Computed values

With HSE06+D3(BJ), we obtain for C$_7$H$_{11}$NO$_5$ [P$\bar{1}$] (+2% axial strain along [010] at fixed cross-section) (remark: doubtful: the cell may not be fully relaxed) a strain energy of 0.110 meV per atom.
With CHGNet 0.3.0 (machine-learned potential), we obtain for Rh$_4$Cu$_2$In$_2$BC [I4/mmm] (under +2.25% shear between [110] and [001]) a strain energy of 0.220 meV per atom and a σ$_{shear}$ of 0.350 GPa.
Calculations on orthorhombic CaZrO3 [Pnma] (+0.8% biaxial strain in the (010) plane) with DFT-PBEsol yield a strain energy of 1.683 meV per atom and a direction-averaged in-plane stress σ$_{ip}$ (positive for tension) of 2.706 GPa.
Calculations on strontia (SrO) [P6$_3$/mmc] (-2% isotropic strain within the (11$\bar{2}$0) plane) with rigid-ion Morse (force field) yield a strain energy of 6.311 meV per atom and a direction-averaged in-plane stress σ$_{ip}$ (positive for tension) of -2.952 GPa.
With DFT-PBEsol, we obtain for KAuPSe$_3$ [C2/m] (+2.4% axial strain along [100] at fixed cross-section) a strain energy of 1.206 meV per atom and a stress along the uniaxial loading direction (positive for tension) of 0.665 GPa.
With MACE-MPA-0 (machine-learned potential), we obtain for HfCoNiSi$_2$ [Cccm] (-1.2% isotropic strain within the (001) plane) a strain energy of 4.077 meV per atom and a direction-averaged in-plane stress σ$_{ip}$ (positive for tension) of -4.037 GPa.
Calculations on magnesium germanium nitride (MgGeN$_2$) [R$\bar{3}$m] (+1% axial strain along [1$\bar{1}$00] at fixed cross-section) with DFT-PBEsol yield a strain energy of 1.128 meV per atom and a stress along the uniaxial loading direction (positive for tension) of 4.511 GPa.
With DFT-r2SCAN, we obtain for Ge$_3$Sn$_2$SeTe$_4$ [Imm2] (+2% isotropic strain within the (001) plane) a strain energy of 6.475 meV per atom and a direction-averaged in-plane stress σ$_{ip}$ (positive for tension) of 1.793 GPa.
With DFT-r2SCAN, we obtain for disodium chromate (Na$_2$CrO$_4$) [R$\bar{3}$] (+0.5% isotropic strain within the (0001) plane) a strain energy of 0.160 meV per atom and a direction-averaged in-plane stress σ$_{ip}$ (positive for tension) of 0.350 GPa.
With DFT-PBEsol, we obtain for Pb$_5$MgSe$_3$Te$_3$ [P3m1] (-4.5% isotropic strain within the (11$\bar{2}$0) plane) a strain energy of 36.26 meV per atom and a direction-averaged in-plane stress σ$_{ip}$ (positive for tension) of -4.678 GPa.
Calculations on beta-tridymite SiO2 [P63/mmc] (+2.25% shear strain between [11-20] and [0001]) with DFT-r2SCAN yield a strain energy of 1.360 meV per atom and a σ$_{shear}$ of 1.109 GPa.
Calculations on KErO2 [R-3m] (+0.8% uniaxial strain along [0001]) with PET-OMat-S (machine-learned potential) yield a strain energy of 0.418 meV per atom and a stress along the uniaxial loading direction (positive for tension) of 1.055 GPa.